Calculated properties

With r2SCAN+rVV10, we obtain for Ba2 Cs1 I5 (Immm) a nearest-neighbour Ba–I distance of 3.33 angstrom and a nearest-neighbour Cs–I distance of 4.16 angstrom.
Calculations on Hf1 K2 S4 Y1 (P2/m) with r2SCAN yield a formation energy from the elements of -1.91 eV/atom.
Calculations on La1 Rh4 Y3 (R-3m) with r2SCAN yield an unscreened Drude plasma energy of 4.01 eV, a lowest principal unscreened plasma frequency of 3.91 eV, a position of the lowest plasmon resonance of 11.21 eV, a quasi-static Q$_{LSPR}$ (−ε$_1$/ε$_2$) at 633 nm of 0.29, a solar absorptance α$_s$ (opaque) of 42 % and a luminous transmittance T$_{lum}$ for a 10 nm thin film of 41 %.
Calculations on In1 O4 Rh1 Zn1 (Imma) with r2SCAN yield a magnitude of e²qQ/h at the In site of 70.6 MHz, a highest In NQR frequency of 11.3 MHz, a principal EFG component V$_{zz}$ at the Rh site of -2.59 ×10²¹ V/m² and an electric field gradient asymmetry η at the rhodium nucleus of 0.49.
Calculations on Cr4 Mo1 W5 (P4/mmm) with r2SCAN yield an on-site magnetic moment m_Mo of 0.06 Bohr magnetons.
Calculations on Bi1 F1 O4 S1 (Pnma) with r2SCAN yield a m$_h$* (∥ a) of 0.60 m₀, a hole effective mass along the b axis of 0.76 m₀ and an effective mass of holes in the c direction of 2.9 m₀.
Calculations on LaAg2Sb2 (Cmcm) with r2SCAN+rVV10 yield a La 5d orbital occupancy per atom of 2.3, a lanthanum 5d band centre (filled states only, Fermi level at zero) of -2.65 eV, a La 4f orbital occupancy per atom of 0.2, a lanthanum 4f band centre (filled states only, Fermi level at zero) of -1.61 eV, an Ag 4d orbital occupancy per atom of 9.8 and a silver 4d band centre (filled states only, Fermi level at zero) of -4.90 eV.
Calculations on La2CoZnIn (P4/mmm) with r2SCAN yield a magnitude of e²qQ/h at the Co site of 156 MHz, a highest Co NQR frequency of 33.5 MHz, a principal EFG component V$_{zz}$ at the Zn site of -14.0 ×10²¹ V/m², an electric field gradient asymmetry η at the zinc nucleus of 0.00, a magnitude of e²qQ/h at the Zn site of 41.4 MHz and a highest Zn NQR frequency of 12.4 MHz.
With r2SCAN+rVV10, we obtain for HgCdAsBr (Pmma) a K/G of 2.89, a longitudinal speed of sound of 2.48 km/s, a shear-wave speed c$_s$ of 1.21 km/s, an average acoustic velocity of 1.36 km/s, a characteristic Debye temperature Θ of 129 K and a lower limit of lattice thermal conductivity of 0.28 W/(m·K).
Calculations on Mn4 O12 P3 Rb1 (Pnnm) with r2SCAN+U shifted to the HSE06 gap yield an optical absorption edge at 1 μm⁻¹ (direct transitions only) of 5.76 eV, a theoretical absorption edge offset above E$_g$ of 1.05 eV, an optical absorption edge at 10 μm⁻¹ (direct transitions only) of 7.30 eV, a 589 nm absorption coefficient due to k-conserving transitions of 0.00 per μm and an ideal solar conversion efficiency of a 0.5 micron thick PV cell without phonon-assisted absorption of 0.0 %.
Calculations on As3 O9 Sc1 (Cc) with r2SCAN yield an elastic constant C$_{44}$ of 30.3 GPa, an elastic constant C$_{55}$ of 28.2 GPa, an elastic constant C$_{66}$ of 40.9 GPa, an elastic constant C$_{15}$ of -11.3 GPa, an elastic constant C$_{25}$ of -2.4 GPa and an elastic constant C$_{35}$ of -2.8 GPa.
Calculations on C2 N1 O1 Ti4 (P2/m) with r2SCAN yield a dip position in the reflection spectrum of 490 nm and a dip reflectivity R$_{dip}$ of 29 %.
With r2SCAN, we obtain for Cu1 Ge1 Sc1 (P-62m) an unscreened Drude plasma energy of 1.83 eV, a lowest principal unscreened plasma frequency of 1.46 eV, a position of the lowest plasmon resonance of 16.03 eV, a solar absorptance α$_s$ (opaque) of 50 %, a luminous transmittance T$_{lum}$ for a 10 nm thin film of 24 % and a hyperbolic window width of 0.00 eV.
With r2SCAN, we obtain for Al8 Fe4 Mg1 (I4/mmm) a CIELAB lightness L* of 75, a CIELAB a* of 2, a yellowness (b*) of -1 and a chroma C* of 2.
With r2SCAN, we obtain for LaAu2InAl (P4/nmm) a partial DOS of La 5d states at E$_F$ per eV and La atom of 1.13, a partial DOS of La 4f states at E$_F$ per eV and La atom of 0.11, a partial DOS of Au 5d states at E$_F$ per eV and Au atom of 0.12, a partial DOS of In 5s states at E$_F$ per eV and In atom of 0.032, a partial DOS of In 5p states at E$_F$ per eV and In atom of 0.42 and a partial DOS of Al 3p states at E$_F$ per eV and Al atom of 0.64.
Calculations on Au1 Ba2 Ga1 P1 (P2$_1$/m) with r2SCAN+rVV10 yield an unscreened Drude plasma energy of 2.27 eV, a lowest principal unscreened plasma frequency of 1.47 eV, a position of the lowest plasmon resonance of 10.21 eV, a solar absorptance α$_s$ (opaque) of 60 %, a luminous transmittance T$_{lum}$ for a 10 nm thin film of 46 % and a hyperbolic window width of 0.48 eV.